Relaxed structures from a DFT study of W on Si's site at the Si core of the basal 90° Shockley partial in SiC (P63mc)

They can include metastable forms and reference structures, such as a clean host or a free molecule. Learned potentials proposed many of the starting structures, and made any amorphous part.

The defect in the dipole's cell (C448Si447W, charge -2), relaxed in r2SCAN:
896
Lattice="19.5527 -20.1928 -1.5565 17.7566 20.1928 1.5522 0 0 12.3107" pbc="T T T"
Si 8.975 -2.389 -0.186
C 8.89 -5.506 -0.064
C 17.581 -17.966 -0.011
Si 19.366 -17.344 -0.008
C 19.455 -15.45 -0.009
Si 15.937 -14.796 -0.009
Si 21.241 -14.825 -0.01
C 15.973 -12.903 -0.009
C 21.284 -12.923 -0.013
Si 14.207 -12.276 -0.01
Si 19.512 -12.289 -0.011
Si 24.852 -12.311 -0.02
C 14.206 -10.4 -0.011
C 19.522 -10.396 -0.012
C 24.866 -10.401 -0.015
Si 12.429 -9.793 -0.014
Si 17.743 -9.766 -0.011
Si 23.085 -9.754 -0.013
Si 28.433 -9.762 -0.017
C 12.412 -7.917 -0.019
C 17.722 -7.873 -0.011
C 23.079 -7.845 -0.011
C 28.443 -7.839 -0.011
Si 8.884 -7.357 -0.036
Si 14.172 -7.284 -0.012
Si 19.492 -7.239 -0.01
Si 24.863 -7.192 -0.011
Si 30.236 -7.21 -0.019
C 14.131 -5.406 -0.009
C 19.439 -5.35 -0.008
C 24.838 -5.283 -0.006
C 30.265 -5.305 -0.024
Si 10.645 -4.89 -0.02
Si 5.409 -4.815 -0.022
Si 15.877 -4.749 -0.007
Si 21.207 -4.701 -0.01
Si 32.08 -4.692 -0.012
Si 26.634 -4.608 0.022
C 10.653 -3.058 -0.01
C 5.491 -2.928 -0.019
C 15.774 -2.858 0
C 21.089 -2.809 -0.012
C 32.164 -2.792 -0.013
Si 13.991 -2.256 0.002
Si 3.79 -2.24 0.011
Si 19.273 -2.196 -0.006
Si 24.666 -2.093 0.011
Si 30.361 -2.114 -0.025
C 13.784 -0.368 0.027
C 19.054 -0.312 -0.001
C 36.012 -0.305 -0.002
C 26.577 -2.673 0.072
C 4.056 -0.347 0.072
Si 5.931 0.241 0.123
Si 11.992 0.226 0.07
W 27.336 0.41 0.228
Si 9.406 0.202 1.201
C 8.072 -3.03 1.362
Si 25.223 0.505 1.395
C 8.967 2.093 1.413
C 20.233 -17.981 1.535
C 22.12 -15.468 1.53
C 16.809 -15.432 1.529
Si 23.918 -14.853 1.522
Si 18.583 -14.81 1.529
C 13.326 -12.882 1.529
C 18.625 -12.912 1.528
C 23.954 -12.942 1.521
Si 16.857 -12.282 1.528
Si 22.178 -12.296 1.525
C 11.549 -10.411 1.526
C 16.861 -10.397 1.527
C 22.191 -10.396 1.526
C 27.54 -10.413 1.521
Si 9.773 -9.812 1.522
Si 15.085 -9.777 1.527
Si 20.409 -9.761 1.528
Si 25.76 -9.754 1.523
C 9.765 -7.944 1.51
C 15.064 -7.893 1.526
C 20.393 -7.862 1.529
C 25.762 -7.836 1.528
Si 11.53 -7.328 1.525
Si 16.826 -7.256 1.528
Si 22.171 -7.222 1.529
Si 27.549 -7.186 1.531
C 6.257 -5.458 1.515
C 11.51 -5.465 1.528
C 16.774 -5.371 1.531
C 22.123 -5.33 1.53
C 27.558 -5.273 1.544
Si 8.03 -4.879 1.456
Si 13.243 -4.789 1.529
Si 18.53 -4.725 1.531
Si 23.901 -4.667 1.531
Si 29.388 -4.661 1.528
C 2.89 -2.873 1.541
C 13.168 -2.898 1.541
C 18.414 -2.833 1.533
C 23.785 -2.779 1.533
C 29.456 -2.782 1.529
Si 6.373 -2.36 1.526
Si 11.397 -2.313 1.525
Si 16.614 -2.217 1.54
Si 21.953 -2.167 1.528
Si 33.111 -2.173 1.53
C 21.693 -0.289 1.533
C 33.367 -0.282 1.511
Si 19.902 0.328 1.541
Si 35.158 0.335 1.53
Si 29.859 0.408 1.511
C 14.38 2.176 1.549
C 19.721 2.221 1.541
C 24.894 2.365 1.549
Si 5.18 2.795 1.544
Si 10.752 2.755 1.514
Si 16.154 2.819 1.544
Si 21.472 2.862 1.538
C 5.248 4.695 1.535
C 10.687 4.657 1.53
C 16.066 4.711 1.541
C 21.394 4.751 1.543
C 31.926 4.786 1.544
Si 7.055 5.306 1.508
Si 12.469 5.313 1.538
Si 17.839 5.353 1.541
Si 23.151 5.397 1.548
Si 28.421 5.446 1.546
C 7.077 7.226 1.526
C 12.443 7.223 1.539
C 17.797 7.249 1.541
C 23.117 7.282 1.545
C 28.425 7.321 1.543
Si 10.655 7.852 1.536
Si 16.013 7.868 1.541
Si 21.343 7.884 1.542
Si 26.651 7.908 1.547
C 10.658 9.767 1.54
C 16.007 9.762 1.542
C 21.328 9.764 1.541
C 26.644 9.775 1.537
Si 14.229 10.4 1.542
Si 19.559 10.394 1.542
Si 24.868 10.379 1.538
C 24.866 12.249 1.534
C 14.252 12.305 1.545
C 19.572 12.286 1.543
Si 16.039 12.929 1.545
Si 21.348 12.896 1.541
C 16.096 14.822 1.549
C 21.39 14.779 1.542
Si 17.89 15.449 1.549
Si 27.653 -2.093 1.641
C 11.155 -0.423 1.591
C 1.347 -0.319 1.552
C 16.39 -0.332 1.557
Si 3.151 0.301 1.568
Si 14.572 0.283 1.582
C 3.353 2.192 1.552
C 30.081 2.308 1.56
Si 26.648 2.925 1.571
Si 31.848 2.896 1.55
C 26.667 4.825 1.574
C 18.005 17.345 1.556
Si 16.253 17.994 1.554
C 6.745 -0.524 1.759
C 28.189 -0.348 1.956
C 8.278 -0.529 2.471
Si 8.809 -2.36 2.905
Si 8.883 -7.343 3.044
C 8.879 -5.481 3.019
Si 10.619 -4.834 3.049
Si 24.683 -2.106 3.045
C 24.408 -0.231 3.006
C 30.82 -0.228 3.02
Si 22.572 0.358 3.047
Si 7.941 2.717 2.971
C 7.954 4.639 3.025
C 17.578 -17.965 3.068
Si 19.364 -17.343 3.071
C 19.454 -15.449 3.068
Si 15.948 -14.783 3.068
Si 21.24 -14.824 3.067
C 15.978 -12.896 3.068
C 21.283 -12.922 3.065
Si 14.207 -12.281 3.068
Si 19.511 -12.289 3.067
Si 24.854 -12.313 3.057
C 14.207 -10.405 3.067
C 19.521 -10.396 3.067
C 24.867 -10.402 3.063
Si 12.432 -9.798 3.063
Si 17.742 -9.767 3.067
Si 23.084 -9.757 3.065
Si 28.433 -9.761 3.062
C 12.419 -7.927 3.059
C 17.721 -7.874 3.068
C 23.075 -7.849 3.067
C 28.443 -7.836 3.071
Si 14.174 -7.285 3.063
Si 19.491 -7.24 3.068
Si 24.858 -7.2 3.067
Si 30.235 -7.206 3.074
C 14.134 -5.407 3.064
C 19.437 -5.352 3.07
C 24.829 -5.299 3.069
C 30.265 -5.297 3.083
Si 5.409 -4.82 3.064
Si 15.876 -4.747 3.07
Si 21.205 -4.704 3.068
Si 32.084 -4.691 3.073
Si 26.617 -4.625 3.078
C 5.497 -2.942 3.072
C 10.575 -2.938 3.055
C 15.771 -2.854 3.077
C 21.083 -2.814 3.067
C 32.178 -2.798 3.08
C 26.554 -2.715 3.089
Si 3.785 -2.249 3.081
Si 13.981 -2.249 3.084
Si 19.27 -2.198 3.072
Si 30.395 -2.087 3.059
C 3.973 -0.351 3.111
C 13.698 -0.367 3.139
C 19.044 -0.315 3.071
C 36.007 -0.303 3.079
Si 5.765 0.239 3.147
Si 0.503 0.32 3.095
Si 17.25 0.309 3.085
Si 32.557 0.364 3.058
C 6.068 2.129 3.067
C 11.661 2.118 3.085
C 17.067 2.203 3.081
C 22.348 2.247 3.081
C 32.714 2.259 3.08
Si 2.485 2.829 3.094
Si 13.453 2.78 3.088
Si 18.826 2.841 3.077
Si 24.074 2.917 3.088
Si 34.482 2.868 3.078
Si 29.272 2.995 3.094
C 13.376 4.679 3.079
C 18.738 4.73 3.079
C 24.029 4.799 3.097
C 29.299 4.853 3.085
Si 9.758 5.277 3.064
Si 15.157 5.333 3.08
Si 20.502 5.371 3.079
Si 25.787 5.432 3.097
Si 31.066 5.432 3.081
C 9.758 7.204 3.074
C 15.121 7.236 3.08
C 20.461 7.262 3.08
C 25.768 7.308 3.089
Si 7.977 7.862 3.068
Si 13.333 7.858 3.08
Si 18.684 7.876 3.08
Si 23.995 7.898 3.083
Si 29.308 7.913 3.081
C 13.332 9.763 3.081
C 18.672 9.764 3.08
C 23.983 9.769 3.078
Si 11.553 10.417 3.08
Si 16.899 10.398 3.081
Si 22.212 10.387 3.079
C 11.57 12.336 3.084
C 16.919 12.295 3.083
C 22.217 12.269 3.079
Si 18.699 12.917 3.083
Si 23.991 12.865 3.072
Si 13.366 12.951 3.083
C 13.413 14.847 3.086
C 18.754 14.806 3.086
Si 20.538 15.426 3.084
Si 15.219 15.467 3.087
C 15.329 17.364 3.091
Si 18.911 17.978 3.095
Si 11.821 0.217 3.186
C 27.53 2.362 3.151
Si 27.875 0.545 3.52
Si 8.339 0.211 4.293
C 8.058 -3.009 4.495
Si 29.98 0.544 4.495
C 8.795 2.079 4.502
C 20.231 -17.98 4.609
Si 22.035 -17.361 4.612
C 22.119 -15.466 4.604
C 16.805 -15.435 4.608
Si 23.918 -14.851 4.597
Si 18.582 -14.812 4.608
C 13.322 -12.89 4.608
C 18.623 -12.914 4.607
C 23.953 -12.941 4.597
Si 16.856 -12.283 4.608
Si 22.178 -12.296 4.603
C 11.55 -10.411 4.603
C 16.861 -10.398 4.607
C 22.191 -10.397 4.604
C 27.539 -10.415 4.597
Si 9.773 -9.811 4.596
Si 15.084 -9.777 4.605
Si 20.409 -9.761 4.605
Si 25.761 -9.754 4.602
C 9.766 -7.946 4.583
C 15.063 -7.891 4.604
C 20.393 -7.861 4.607
C 25.762 -7.835 4.607
Si 11.529 -7.325 4.588
Si 16.825 -7.256 4.606
Si 22.171 -7.221 4.606
Si 27.547 -7.18 4.611
C 6.258 -5.463 4.596
C 11.508 -5.459 4.581
C 16.773 -5.371 4.608
C 22.125 -5.327 4.608
C 27.538 -5.254 4.623
Si 8.021 -4.87 4.555
Si 13.249 -4.8 4.603
Si 18.529 -4.725 4.609
Si 23.905 -4.665 4.606
Si 29.34 -4.6 4.605
C 2.892 -2.867 4.621
C 13.182 -2.919 4.612
C 18.411 -2.834 4.611
C 23.806 -2.767 4.601
C 29.337 -2.631 4.604
Si 11.416 -2.366 4.625
Si 6.377 -2.301 4.609
Si 16.614 -2.218 4.615
Si 21.954 -2.169 4.603
Si 33.125 -2.172 4.607
C 1.361 -0.318 4.644
C 16.402 -0.332 4.622
C 21.689 -0.292 4.579
C 33.372 -0.282 4.611
Si 14.596 0.285 4.639
Si 19.895 0.326 4.601
Si 35.16 0.336 4.62
Si 25.105 0.384 4.602
C 3.368 2.187 4.636
C 14.395 2.178 4.622
C 19.715 2.22 4.615
C 24.952 2.287 4.631
C 30.146 2.398 4.629
Si 10.683 2.682 4.598
Si 5.2 2.78 4.628
Si 16.161 2.822 4.619
Si 21.463 2.862 4.613
Si 31.89 2.936 4.619
C 10.654 4.617 4.609
C 5.256 4.685 4.615
C 16.07 4.712 4.618
C 21.39 4.752 4.618
C 26.659 4.834 4.646
C 31.943 4.812 4.62
Si 7.063 5.292 4.587
Si 12.452 5.293 4.615
Si 17.841 5.354 4.617
Si 23.142 5.413 4.62
Si 28.422 5.442 4.629
C 7.08 7.218 4.603
C 12.435 7.212 4.616
C 17.798 7.251 4.619
C 23.112 7.291 4.621
C 28.424 7.316 4.624
Si 10.652 7.853 4.613
Si 16.014 7.868 4.618
Si 21.34 7.888 4.619
Si 26.649 7.909 4.623
C 10.658 9.768 4.617
C 16.007 9.763 4.619
C 21.326 9.767 4.618
C 26.643 9.774 4.614
Si 14.23 10.403 4.619
Si 19.557 10.395 4.619
Si 24.869 10.382 4.615
C 14.252 12.308 4.621
C 19.571 12.286 4.621
C 24.867 12.254 4.611
Si 16.04 12.93 4.622
Si 21.346 12.896 4.619
C 16.097 14.823 4.625
C 21.389 14.778 4.621
Si 17.891 15.45 4.626
C 18.006 17.347 4.633
Si 16.252 17.994 4.631
Si 27.37 -2.06 4.666
C 6.594 -0.405 4.688
Si 3.178 0.296 4.668
Si 26.667 2.969 4.666
C 11.025 -0.536 4.836
C 26.866 -0.239 4.84
C 9.483 -0.557 5.512
Si 8.975 -2.389 5.97
C 17.58 -17.967 6.145
Si 19.367 -17.345 6.149
C 19.455 -15.451 6.146
Si 15.935 -14.799 6.146
Si 21.241 -14.826 6.145
C 15.97 -12.906 6.145
C 21.284 -12.923 6.143
Si 14.203 -12.279 6.145
Si 19.511 -12.289 6.144
Si 24.852 -12.311 6.135
C 14.205 -10.403 6.143
C 19.521 -10.397 6.144
C 24.865 -10.402 6.14
Si 12.429 -9.793 6.141
Si 17.743 -9.766 6.145
Si 23.084 -9.756 6.143
Si 28.434 -9.764 6.137
C 12.413 -7.917 6.136
C 17.721 -7.873 6.145
C 23.076 -7.847 6.145
C 28.445 -7.841 6.142
Si 8.884 -7.356 6.119
Si 14.172 -7.284 6.143
Si 19.491 -7.24 6.146
Si 24.859 -7.197 6.146
Si 30.236 -7.208 6.135
C 8.89 -5.506 6.092
C 14.131 -5.406 6.146
C 19.437 -5.351 6.147
C 30.264 -5.295 6.13
Si 10.645 -4.89 6.136
Si 5.409 -4.814 6.133
Si 15.877 -4.749 6.148
Si 21.204 -4.703 6.146
Si 32.082 -4.691 6.141
C 10.653 -3.058 6.146
C 5.491 -2.927 6.136
C 21.083 -2.811 6.144
C 32.17 -2.789 6.138
Si 19.268 -2.196 6.149
Si 30.379 -2.107 6.124
C 24.228 -0.258 6.115
C 30.674 -0.221 6.09
Si 22.487 0.349 6.132
Si 32.504 0.367 6.129
C 11.688 2.119 6.141
C 22.338 2.247 6.149
Si 7.952 2.721 6.09
Si 24.062 2.933 6.149
C 7.957 4.642 6.125
Si 9.759 5.28 6.144
Si 7.977 7.861 6.145
C 24.829 -5.29 6.151
Si 26.621 -4.62 6.182
C 15.774 -2.857 6.155
C 26.564 -2.696 6.24
Si 13.991 -2.256 6.158
Si 3.79 -2.24 6.166
Si 24.641 -2.112 6.171
C 13.784 -0.368 6.182
C 4.056 -0.347 6.228
C 19.047 -0.312 6.15
C 36.013 -0.304 6.156
Si 11.991 0.227 6.226
Si 0.497 0.321 6.171
Si 17.241 0.309 6.164
C 6.099 2.138 6.184
C 17.063 2.203 6.16
C 32.702 2.256 6.159
C 27.505 2.355 6.223
Si 13.465 2.792 6.152
Si 18.823 2.839 6.156
Si 29.262 2.942 6.175
Si 34.479 2.865 6.161
C 13.381 4.685 6.154
C 18.737 4.729 6.157
C 24.022 4.807 6.154
C 29.29 4.82 6.17
Si 15.16 5.336 6.155
Si 20.5 5.371 6.157
Si 25.779 5.44 6.174
Si 31.059 5.42 6.16
C 9.759 7.206 6.151
C 15.123 7.238 6.156
C 20.46 7.263 6.158
C 25.766 7.312 6.165
Si 13.334 7.857 6.154
Si 18.683 7.876 6.158
Si 23.992 7.901 6.159
Si 29.308 7.915 6.16
C 13.334 9.761 6.156
C 18.671 9.764 6.158
C 23.983 9.771 6.155
Si 11.556 10.412 6.157
Si 16.898 10.398 6.159
Si 22.211 10.388 6.157
C 11.577 12.326 6.16
C 16.919 12.296 6.161
C 22.217 12.269 6.157
Si 13.369 12.948 6.161
Si 18.699 12.918 6.16
Si 23.992 12.863 6.151
C 13.419 14.845 6.165
C 18.754 14.808 6.163
Si 20.539 15.429 6.163
Si 15.224 15.466 6.165
C 15.337 17.362 6.169
Si 18.913 17.979 6.175
Si 5.931 0.241 6.278
Si 27.153 0.538 6.539
Si 9.406 0.202 7.357
C 8.072 -3.03 7.517
Si 8.03 -4.88 7.612
Si 25.061 0.538 7.584
C 8.967 2.093 7.568
C 20.231 -17.982 7.691
C 22.119 -15.468 7.685
C 16.806 -15.435 7.684
Si 23.918 -14.853 7.677
Si 18.581 -14.811 7.684
C 13.325 -12.885 7.685
C 18.623 -12.914 7.683
C 23.953 -12.942 7.676
Si 16.855 -12.284 7.683
Si 22.178 -12.296 7.681
C 11.55 -10.41 7.681
C 16.861 -10.399 7.682
C 22.191 -10.397 7.682
C 27.54 -10.414 7.676
Si 9.773 -9.811 7.678
Si 15.084 -9.778 7.682
Si 20.409 -9.762 7.683
Si 25.76 -9.756 7.679
C 9.765 -7.944 7.665
C 15.064 -7.893 7.68
C 20.392 -7.863 7.684
C 25.763 -7.838 7.683
Si 11.53 -7.328 7.68
Si 16.826 -7.256 7.684
Si 22.169 -7.223 7.684
Si 27.552 -7.194 7.685
C 6.257 -5.457 7.67
C 11.51 -5.465 7.684
C 16.773 -5.371 7.687
C 22.119 -5.331 7.686
C 27.563 -5.286 7.692
Si 13.243 -4.789 7.684
Si 18.53 -4.724 7.687
Si 23.896 -4.669 7.69
Si 29.388 -4.662 7.684
C 2.889 -2.872 7.697
C 13.168 -2.897 7.696
C 18.412 -2.832 7.69
C 23.774 -2.778 7.695
C 29.462 -2.769 7.684
Si 6.373 -2.36 7.681
Si 11.397 -2.313 7.681
Si 16.613 -2.217 7.697
Si 21.941 -2.17 7.688
Si 33.116 -2.175 7.684
C 11.155 -0.423 7.747
C 1.346 -0.318 7.709
C 16.39 -0.331 7.713
C 21.675 -0.291 7.683
C 33.358 -0.283 7.67
Si 3.151 0.301 7.724
Si 14.572 0.283 7.737
Si 19.89 0.327 7.693
Si 35.156 0.334 7.688
Si 29.935 0.39 7.677
C 3.354 2.192 7.707
C 14.38 2.176 7.704
C 19.716 2.221 7.693
C 30.082 2.285 7.713
C 24.896 2.397 7.703
Si 5.18 2.795 7.7
Si 10.752 2.755 7.67
Si 16.154 2.819 7.7
Si 21.463 2.864 7.692
Si 31.852 2.889 7.702
Si 26.65 2.992 7.748
C 5.248 4.695 7.691
C 10.687 4.657 7.685
C 16.066 4.711 7.696
C 21.39 4.752 7.696
C 31.92 4.778 7.699
C 26.659 4.852 7.722
Si 7.055 5.306 7.663
Si 12.47 5.313 7.693
Si 17.839 5.353 7.696
Si 23.143 5.406 7.7
Si 28.421 5.453 7.704
C 7.077 7.226 7.681
C 12.444 7.223 7.694
C 17.797 7.25 7.697
C 23.114 7.288 7.698
C 28.424 7.322 7.698
Si 10.655 7.851 7.691
Si 16.013 7.868 7.697
Si 21.34 7.886 7.697
Si 26.649 7.913 7.701
C 10.659 9.766 7.695
C 16.007 9.762 7.697
C 21.327 9.766 7.696
C 26.644 9.778 7.691
Si 14.23 10.4 7.697
Si 19.558 10.395 7.697
Si 24.867 10.381 7.694
C 14.253 12.305 7.699
C 19.572 12.286 7.699
C 24.866 12.25 7.689
Si 16.04 12.929 7.7
Si 21.347 12.897 7.696
C 16.097 14.822 7.703
C 21.39 14.78 7.698
Si 17.891 15.449 7.704
C 18.006 17.345 7.711
Si 16.255 17.994 7.708
Si 27.663 -2.103 7.75
C 28.181 -0.249 7.849
C 6.746 -0.525 7.914
C 8.278 -0.529 8.627
Si 8.809 -2.36 9.06
Si 7.941 2.717 9.127
C 17.573 -17.966 9.225
Si 19.361 -17.344 9.227
C 19.452 -15.45 9.223
Si 15.945 -14.787 9.224
Si 21.239 -14.825 9.222
C 15.978 -12.899 9.223
C 21.282 -12.922 9.22
Si 14.208 -12.278 9.224
Si 19.51 -12.289 9.222
Si 24.854 -12.313 9.213
C 14.208 -10.403 9.221
C 19.521 -10.397 9.222
C 24.867 -10.403 9.218
Si 12.432 -9.798 9.219
Si 17.742 -9.767 9.222
Si 23.084 -9.756 9.22
Si 28.433 -9.763 9.217
C 12.419 -7.927 9.214
C 17.721 -7.874 9.223
C 23.076 -7.849 9.222
C 28.445 -7.841 9.225
Si 8.883 -7.343 9.2
Si 14.174 -7.285 9.218
Si 19.491 -7.24 9.224
Si 24.859 -7.2 9.222
Si 30.237 -7.212 9.226
C 8.879 -5.481 9.174
C 14.134 -5.407 9.219
C 19.436 -5.352 9.226
C 24.832 -5.298 9.222
C 30.269 -5.305 9.231
Si 5.409 -4.82 9.22
Si 10.619 -4.834 9.204
Si 15.876 -4.747 9.226
Si 21.204 -4.703 9.226
Si 32.088 -4.7 9.227
Si 26.625 -4.632 9.216
C 5.497 -2.942 9.228
C 10.575 -2.938 9.211
C 15.771 -2.854 9.233
C 21.081 -2.813 9.228
C 32.187 -2.807 9.233
C 26.577 -2.728 9.205
Si 3.785 -2.249 9.236
Si 13.982 -2.249 9.24
Si 19.269 -2.197 9.23
Si 24.692 -2.097 9.207
Si 30.411 -2.12 9.228
C 19.043 -0.314 9.23
C 30.794 -0.251 9.194
C 36.002 -0.304 9.236
C 24.364 -0.219 9.165
Si 17.249 0.31 9.242
Si 22.546 0.362 9.203
Si 32.544 0.357 9.223
C 6.068 2.129 9.223
C 11.661 2.118 9.241
C 17.066 2.203 9.236
C 22.336 2.251 9.23
C 32.707 2.252 9.236
Si 2.485 2.828 9.249
Si 13.453 2.78 9.244
Si 18.825 2.841 9.233
Si 24.053 2.939 9.25
Si 34.479 2.866 9.235
C 7.954 4.639 9.181
C 13.376 4.678 9.235
C 18.738 4.73 9.234
C 24.022 4.814 9.245
C 29.296 4.845 9.238
Si 9.758 5.277 9.219
Si 15.158 5.333 9.236
Si 20.501 5.372 9.236
Si 31.065 5.428 9.239
C 9.758 7.204 9.229
C 15.122 7.236 9.236
C 20.461 7.263 9.236
C 25.766 7.319 9.241
Si 7.978 7.861 9.223
Si 13.334 7.858 9.235
Si 18.684 7.876 9.235
Si 23.991 7.902 9.238
Si 29.309 7.915 9.238
C 13.333 9.762 9.236
C 18.671 9.764 9.236
C 23.982 9.772 9.233
Si 11.554 10.415 9.234
Si 16.899 10.398 9.236
Si 22.211 10.389 9.235
C 11.572 12.334 9.236
C 16.919 12.296 9.238
C 22.216 12.271 9.234
Si 13.367 12.949 9.237
Si 18.699 12.917 9.238
Si 23.991 12.866 9.228
C 13.415 14.846 9.238
C 18.754 14.807 9.242
Si 20.538 15.426 9.239
Si 15.221 15.466 9.242
C 15.331 17.364 9.245
C 3.974 -0.352 9.267
C 13.698 -0.367 9.295
Si 5.765 0.239 9.302
Si 11.822 0.217 9.342
Si 0.501 0.319 9.252
C 27.51 2.372 9.285
Si 29.265 2.984 9.252
Si 25.778 5.451 9.254
Si 18.91 17.978 9.251
Si 27.844 0.544 9.537
Si 8.339 0.211 10.449
C 9.766 -7.946 10.738
Si 11.529 -7.326 10.744
C 11.508 -5.46 10.737
Si 8.021 -4.871 10.711
C 8.058 -3.009 10.651
C 29.356 -2.667 10.749
C 21.694 -0.288 10.742
C 26.791 -0.33 10.705
Si 29.925 0.528 10.68
C 8.795 2.079 10.658
Si 7.063 5.292 10.743
C 20.231 -17.98 10.764
Si 22.034 -17.361 10.767
C 22.119 -15.466 10.759
C 16.804 -15.435 10.763
Si 23.917 -14.851 10.752
Si 18.58 -14.813 10.764
C 13.329 -12.881 10.763
C 18.624 -12.914 10.762
C 23.953 -12.941 10.752
Si 16.856 -12.283 10.763
Si 22.178 -12.296 10.758
C 11.55 -10.411 10.758
C 16.861 -10.398 10.762
C 22.191 -10.396 10.76
C 27.539 -10.415 10.753
Si 9.773 -9.812 10.753
Si 15.084 -9.776 10.76
Si 20.41 -9.76 10.761
Si 25.761 -9.754 10.757
C 15.063 -7.891 10.759
C 20.394 -7.86 10.762
C 25.763 -7.835 10.761
Si 16.826 -7.256 10.761
Si 22.173 -7.219 10.761
Si 27.548 -7.18 10.764
C 6.258 -5.464 10.752
C 16.773 -5.371 10.764
C 22.129 -5.324 10.763
C 27.542 -5.257 10.772
Si 13.249 -4.8 10.758
Si 18.53 -4.725 10.765
Si 23.912 -4.659 10.76
Si 29.349 -4.617 10.757
C 2.892 -2.867 10.777
C 13.182 -2.919 10.768
C 18.412 -2.833 10.768
C 23.817 -2.764 10.755
Si 11.416 -2.366 10.781
Si 6.377 -2.301 10.764
Si 16.615 -2.217 10.772
Si 21.964 -2.164 10.761
Si 33.121 -2.177 10.77
Si 27.405 -2.079 10.789
C 6.594 -0.405 10.843
C 1.361 -0.319 10.799
C 16.404 -0.332 10.779
C 33.357 -0.285 10.771
Si 3.178 0.296 10.823
Si 14.597 0.285 10.795
Si 19.899 0.328 10.76
Si 35.151 0.335 10.777
Si 25.114 0.413 10.787
C 3.368 2.187 10.791
C 14.396 2.178 10.778
C 19.714 2.221 10.771
C 24.924 2.311 10.768
C 30.136 2.379 10.778
Si 10.683 2.682 10.753
Si 5.2 2.78 10.783
Si 16.162 2.822 10.775
Si 21.461 2.863 10.773
Si 31.88 2.926 10.778
Si 26.644 2.986 10.817
C 10.654 4.616 10.765
C 5.256 4.685 10.771
C 16.071 4.712 10.774
C 21.391 4.753 10.774
C 31.939 4.805 10.776
C 26.658 4.852 10.786
Si 12.453 5.293 10.77
Si 17.842 5.354 10.774
Si 23.144 5.413 10.781
Si 28.424 5.445 10.787
C 7.08 7.218 10.759
C 12.436 7.212 10.772
C 17.799 7.25 10.774
C 23.113 7.292 10.778
C 28.427 7.319 10.777
Si 10.653 7.852 10.768
Si 16.015 7.868 10.774
Si 21.34 7.888 10.776
Si 26.65 7.908 10.781
C 10.659 9.766 10.772
C 16.007 9.763 10.775
C 21.326 9.767 10.774
C 26.643 9.774 10.77
Si 14.23 10.402 10.774
Si 19.557 10.395 10.775
Si 24.869 10.381 10.771
C 14.252 12.307 10.776
C 19.571 12.286 10.776
C 24.867 12.254 10.766
Si 16.04 12.929 10.777
Si 21.346 12.896 10.775
C 16.097 14.823 10.78
C 21.389 14.778 10.776
Si 17.891 15.45 10.781
C 18.005 17.348 10.789
Si 16.251 17.994 10.787
C 11.025 -0.537 10.991
C 9.483 -0.557 11.668
Si 7.952 2.721 12.246
C 24.246 -0.261 12.279
C 30.656 -0.235 12.256
Si 0.496 0.321 12.325
Si 17.245 0.309 12.321
Si 22.512 0.354 12.294
Si 32.487 0.364 12.297
C 6.099 2.138 12.339
C 11.688 2.119 12.297
C 17.065 2.203 12.317
C 22.335 2.249 12.306
C 32.695 2.254 12.317
C 27.517 2.442 12.334
Si 13.465 2.792 12.308
Si 18.826 2.838 12.313
Si 24.068 2.923 12.311
Si 34.473 2.864 12.318
Si 29.266 2.958 12.323
C 7.957 4.642 12.28
C 13.381 4.685 12.31
C 18.739 4.729 12.313
C 24.027 4.803 12.312
C 29.307 4.842 12.322
Si 9.759 5.28 12.299
Si 15.161 5.336 12.311
Si 20.503 5.37 12.314
Si 25.788 5.426 12.337
Si 31.066 5.431 12.318
C 9.759 7.207 12.306
C 15.123 7.237 12.312
C 20.462 7.262 12.314
C 25.77 7.305 12.322
Si 7.978 7.861 12.301
Si 13.335 7.857 12.31
Si 18.684 7.876 12.314
Si 23.996 7.896 12.317
Si 29.31 7.914 12.316
C 13.335 9.76 12.312
C 18.671 9.764 12.314
C 23.984 9.768 12.311
Si 11.556 10.411 12.312
Si 16.898 10.397 12.314
Si 22.212 10.387 12.312
C 11.576 12.323 12.315
C 16.919 12.296 12.316
C 22.217 12.268 12.312
Si 13.368 12.946 12.317
Si 18.699 12.917 12.316
Si 23.992 12.862 12.307
C 13.419 14.842 12.321
C 18.754 14.808 12.319
Si 20.539 15.429 12.318
Si 15.223 15.465 12.321
C 15.335 17.362 12.326
Si 18.912 17.979 12.331
